[r²SCAN+rVV10] trigonal Pb2SSnTe2 [P3m1]: theoretical band gap = 0.53 eV